Simulation summary

rev-vdW-DF2 gives the reaction Si3H8* → SiH3SiH2SiH2* + H* on Ni/Si-terminated NiSi(111) precovered with 1.9 dmap per nm² (1.54 nm² cell, dmap: 1-dimethylamino-2-propoxide) (remark: this method missed its lab check on clean surfaces' barriers; the layer has a lower arrangement that the search missed; getting through the layer probably has a higher barrier; no saddle, as the path falls straight to the products) an E_max(proposed path) − E(gas-phase reactant) of -0.49 eV.
RPBE//rev-vdW-DF2 predicts that cleavage of MoO2Cl2* into MoOCl2* + O* on a Mo3Si(110) slab terminated by Si and pre-covered by 7.4 CH3 per nm² (periodic surface cell of 1.35 square nanometres) (remark: the layer has a lower arrangement that the search missed; the barrier may be far too high, as the path may not begin at the reactant's lowest pose; the layer rearranges into a higher form than its reference, and a lower one may exist; the barrier may be far too high, as the top wasn't joined to the reactant; no saddle, as the path falls straight to the products) has an E_max(proposed path) − E(gas-phase reactant) of 2.40 eV.
r2SCAN+rVV10//rev-vdW-DF2 gives the reaction IrCp(CO)2* → Ir(CO)2* + (Cp)* on Ir(211) precovered with 7.7 O per nm² (1.82 nm² cell) (remark: the same calculation in rev-vdW-DF2 missed its lab check on clean surfaces' barriers; the barrier may be too high, as the path starts above the reactants' lowest state; no saddle was found on the path) an E_max(proposed path) − E(gas-phase reactant) of -2.55 eV.
optB88-vdW//rev-vdW-DF2 gives the reaction AlH2(Cp)* → AlH2* + (Cp)* on Al-terminated NiAl(100) (remark: the same calculation in rev-vdW-DF2 missed its lab check; the barrier may be far too high, as the top wasn't joined to the reactant; no saddle, as the path falls straight to the products) an E_max(proposed path) − E(gas-phase reactant) of -2.97 eV.
optB88-vdW//rev-vdW-DF2 gives the reaction Cu(iPr-amd)* → Cu* + iPr-amd* on Al-terminated θ-CuAl2(001) precovered with 16.4 H per nm² (1.83 nm² cell, iPr-amd: N,N'-diisopropylacetamidinate) (remark: the same calculation in rev-vdW-DF2 missed its lab check on clean surfaces' barriers; the surface itself rearranges; the layer rearranges into a higher form than its reference, and a lower one may exist; may include a further rebuilding of the surface; the barrier may be far too high, as the top wasn't joined to the reactant; any barrier to entering the layer is left out; no saddle, as the path falls straight to the products) an E_max(proposed path) − E(gas-phase reactant) of -2.60 eV.
RPBE//rev-vdW-DF2 predicts that *O3 → *O2 + *O on CH2CHCHCH2*-precovered Ru(0001), 2.0 CH2CHCHCH2* nm⁻² (periodic surface cell of 1.02 square nanometres) (remark: no saddle, as the path falls straight to the products; a reactant or product has no intact minimum; further bonds break past the saddle) has an E_max(proposed path) − E(gas-phase reactant) of -2.73 eV.
RPBE//rev-vdW-DF2 predicts that the reaction Al(CH3)2Cl* → Al(CH3)Cl* + CH3* on Al-terminated Al3Ta(110) precovered with 8.6 Cl per nm² (1.4 nm² cell) (remark: the layer has a lower arrangement that the search missed; the surface itself rearranges; may include a further rebuilding of the surface; no saddle, and the path may rise further) has an E_max(proposed path) − E(gas-phase reactant) of 2.67 eV.
r2SCAN+rVV10//rev-vdW-DF2 gives SiH2Cl2* → SiHCl2* + H* on a RuSi(110) slab (CsCl type, Ru/Si-terminated) with a preadsorbed O coverage of 12.3 nm⁻² (periodic surface cell of 0.97 square nanometres) (remark: the same calculation in rev-vdW-DF2 missed its lab check on clean surfaces' barriers; the layer has a lower arrangement that the search missed; the surface itself rearranges; the search may have missed a lower arrangement of the layer; may include a further rebuilding of the surface; any barrier to entering the layer is left out; no saddle, and the path may rise further; the top lies below the separated reactants or products) an E_max(proposed path) − E(gas-phase reactant) of -0.29 eV.
rev-vdW-DF2 predicts that the dissociation of adsorbed SiH3CH3 into adsorbed SiH2CH3 and H on the I-covered, Si-terminated TaSi2(10-12) surface (6.5 I nm⁻²) (periodic surface cell of 1.53 square nanometres) (remark: this method missed its lab check on clean surfaces' barriers; the barrier may be far too high, as the path may not begin at the reactant's lowest pose; the surface itself rearranges; the layer rearranges into a higher form than its reference, and a lower one may exist; the search may have missed a lower arrangement of the layer; the barrier may be far too high, as the top wasn't joined to the reactant; getting through the layer probably has a higher barrier; no saddle, as the path falls straight to the products) has an E_max(proposed path) − E(gas-phase reactant) of 0.89 eV.
RPBE//rev-vdW-DF2 predicts that the decomposition of SiH2I2* to SiH2I* + I* over silicon-terminated tetragonal WSi2(112) with preadsorbed chlorine (8.0 atoms/nm²) (periodic surface cell of 1.24 square nanometres) (remark: the layer has a lower arrangement that the search missed; the surface itself rearranges; counts from the reactant's rearranged layer; the top may be too high, as its layer is in a higher form than the reactant's; may include a further rebuilding of the surface; no saddle, and the path may rise further) has an E_max(proposed path) − E(gas-phase reactant) of 4.04 eV.